Calculated properties

We ran PBEsol on cubic ErPtP (#216) and found that its density of states within about 0.2 eV of the Fermi energy is 2.466 states/eV per atom, its mean Fermi speed is 0.633 10⁵ m/s, its spin polarization around the Fermi energy is -91.93 %, its maximum site-projected spin moment is 2.684 μ_B, its elastic tensor component C11 is 150.0 GPa and its elastic tensor component C12 is 94.90 GPa.
We ran optB88-vdW on RhCuTe4 (P2/m) and found that its density of states within about 0.2 eV of the Fermi energy is 0.348 states/eV per atom.
We ran WC on L12 Pt3Ag (Pm-3m) (+0.8% biaxial strain in the (001) plane) (remark: doubtful) and found that its density of states within about 0.2 eV of the Fermi energy is 0.946 states/eV per atom.
We ran r2SCAN on rhombohedral PdAu2In4 (#166) and found that its density of states within about 0.2 eV of the Fermi energy is 0.364 states/eV per atom.
When hexagonal SrMg5 (#191) is calculated with r2SCAN, the density of states within about 0.2 eV of the Fermi energy is 0.463 states/eV per atom, the direction-averaged Drude plasma frequency is 5.130 eV, the in-plane Drude plasma frequency is 5.009 eV, the c-axis Drude plasma frequency is 5.363 eV, the directionally averaged resistivity–mean free path product is 14.33 10⁻¹⁶ Ω m² and the basal-plane resistivity scaling figure of merit (ρ_0λ) is 14.95 10⁻¹⁶ Ω m².
We ran LDA on tetragonal GeAs and found that its density of states within about 0.2 eV of the Fermi energy is 0.253 states/eV per atom, its mean Fermi speed is 13.64 10⁵ m/s, its direction-averaged Drude plasma frequency is 8.119 eV, its in-plane Drude plasma frequency is 9.652 eV, its c-axis Drude plasma frequency is 3.382 eV and its directionally averaged resistivity–mean free path product is 10.76 10⁻¹⁶ Ω m².
When tetragonal InSn (#123) is calculated with r2SCAN, the density of states within about 0.2 eV of the Fermi energy is 0.539 states/eV per atom, the direction-averaged Drude plasma frequency is 9.798 eV, the in-plane Drude plasma frequency is 10.17 eV, the c-axis Drude plasma frequency is 9.010 eV, the directionally averaged resistivity–mean free path product is 7.501 10⁻¹⁶ Ω m² and the basal-plane resistivity scaling figure of merit (ρ_0λ) is 7.070 10⁻¹⁶ Ω m².
We ran MS1 on tetragonal CaTi2Cu3 (#123) and found that its density of states within about 0.2 eV of the Fermi energy is 0.704 states/eV per atom, its spin polarization around the Fermi energy is 10.02 % and its maximum site-projected spin moment is 0.615 μ_B.
When D022 VNi3 (+0.8% uniaxial strain along [001]) is calculated with r2SCAN-L, the density of states within about 0.2 eV of the Fermi energy is 0.684 states/eV per atom, the mean Fermi speed is 2.689 10⁵ m/s, the E(ε) − E(0) is 0.647 meV atom⁻¹ and the uniaxial normal stress (compression negative) is 1.639 GPa.
When trigonal Ni2Ga2Al (#164) is calculated with HSE12, the density of states within about 0.2 eV of the Fermi energy is 0.194 states/eV per atom.
We ran PBEsol on Mg5PdSn (P4/mmm) and found that its density of states within about 0.2 eV of the Fermi energy is 0.278 states/eV per atom, its G_H is 32.48 GPa, its Young's modulus (Voigt–Reuss–Hill average) is 81.28 GPa, its elastic tensor component C11 is 105.0 GPa, its elastic tensor component C12 is 17.15 GPa and its elastic tensor component C13 is 41.22 GPa.
We ran BEEF-vdW on tetragonal Sc3Ni2Ga (#123) and found that its density of states within about 0.2 eV of the Fermi energy is 0.692 states/eV per atom.